DFT results

ZnS (zinc sulfide) (P3m1), +2% (10-10) biaxial strain, out-of-plane dimension fixed
functional: r2SCAN+D3(BJ)-ATM
calculated minimum direct band gap: 2.517 eV
experiment: ZnS (sphalerite, F-43m): band gap = 3.8 eV (p-type)

Ga3Al2P3Sb2 (R3m), cell parameters taken from Ga3Al2P3As2
functional: HSE06 hybrid DFT
calculated minimum direct band gap: 0.699 eV

Cd2Sn4Se5Te (P3m1), cell parameters taken from Pb2Sn4Se5Te
functional: SCAN
calculated minimum direct band gap: 0.674 eV

CaGa2SiN4 (I-42m), at 3 GPa
functional: HSE06 hybrid DFT
calculated minimum direct band gap: 3.532 eV

LiSrP (lithium strontium phosphide) (P-6m2)
functional: GW (G0W0 from PBE)
calculated minimum direct band gap: 1.709 eV

PbCdSnS3 (P3m1), -1.5% biaxial strain in the (0001) plane
functional: HISS
calculated minimum direct band gap: 1.150 eV
energy difference ΔE with respect to the unstrained lattice: 3.625 meV/atom
average in-plane stress (σxx + σyy)/2 (tensile > 0): -1.665 GPa

BaLa2O4 (barium lanthanum oxide) (Cmcm)
functional: HSE06 hybrid DFT
calculated minimum direct band gap: 4.096 eV

ZnCdSn2P3As (P1)
functional: DD-r2SCANH
calculated minimum direct band gap: 1.188 eV

Cd5ZnSSe5 (R3)
functional: HSE12s
calculated minimum direct band gap: 1.861 eV

Mg2GeZnO4 (Pmm2)
functional: WC
calculated minimum direct band gap: 2.252 eV

rock-salt MgSe (Fm-3m), at 4.5 GPa
functional: PBE0
calculated minimum direct band gap: 4.684 eV
experiment: MgSe (zinc blende, F-43m) at ambient pressure: band gap = 4.05 eV (300 K)

PdSe2Br6 (P-1), at 1 GPa
functional: M06-2X
calculated minimum direct band gap: 4.837 eV

Rb2BiSbO4 (C2), +1.5% [100] uniaxial strain
functional: PBEsol+D3(BJ)
calculated minimum direct band gap: 1.979 eV

Ga2AlP2Sb (I-4m2), at 3 GPa
functional: PBEsol+D3(BJ)
calculated minimum direct band gap: 0.597 eV

zinc-blende CdTe (F-43m), -1% biaxial strain in the (110) plane
functional: DFT (PBEsol)
calculated minimum direct band gap: 0.636 eV
experiment: unstrained CdTe (F-43m): band gap = 1.5 eV (bulk)

Al3NPAs (Imm2), at 5 GPa
functional: HSE06 hybrid DFT
calculated minimum direct band gap: 1.312 eV

YVO4 (I41/amd), at 1.5 GPa
functional: rev-vdW-DF2
calculated minimum direct band gap: 2.886 eV
experiment: YVO4 (I41/amd) at ambient pressure: band gap = 3.8 eV

MgCd6Se6Te (R3m)
functional: HISS
calculated minimum direct band gap: 1.753 eV

ScIn2YN4 (scandium indium yttrium nitride) (R3m)
functional: rev-vdW-DF2
calculated minimum direct band gap: 1.328 eV

BiSc3Te6 (R3m)
functional: HSE06 hybrid DFT
calculated minimum direct band gap: 1.435 eV

RbPbIrH6 (P3m1)
functional: rSCAN
calculated minimum direct band gap: 2.488 eV

Y2O2S (C2/c)
functional: HSE06 hybrid DFT
calculated minimum direct band gap: 4.376 eV

SnSe2 (tin selenide) (C2221)
functional: r2SCAN meta-GGA
calculated minimum direct band gap: 1.314 eV
experiment: SnSe2 (CdI2 type, P-3m1): smallest direct gap = 1.97 eV (single crystal, 77 K, allowed direct transitions, optical absorption edge)

LiSc2NbO6 (lithium scandium niobium oxide) (R3), +1.5% biaxial strain parallel to (0001)
functional: PBEsol0+SOC
calculated minimum direct band gap: 6.244 eV
energy difference ΔE with respect to the unstrained lattice: 5.286 meV/atom
average in-plane stress (σxx + σyy)/2 (tensile > 0): 4.949 GPa